Calculated properties

- Ag4CdGe2S7 (Cc), Pd_Ag (site 4 of 4), 1 of 8 replaced: r2SCAN+rVV10 (remark: doubtful: it includes the strain energy of another functional's geometry) ΔE_sub 0.65 eV
- body-centered cubic Nb, Cr_Nb, 1 of 32 replaced: WC electronic density of states near the Fermi level (within about 0.4 eV) 1.411 states/eV per atom
- Rb2LiAlH6 (P-3m1), O_i[0], 60-atom cell, μi = μi(pure element): r2SCAN+rVV10 formation energy E_f -3.87 eV
- Zr4GaSi (I422), V_Zr[0], 24-atom cell, μi = μi(pure element): PBEsol formation energy E_f 4.07 eV